First-principles data

## KLi2InF6 (R-3, no. 148)
r²SCAN results
mean electron effective mass: 0.73 electron masses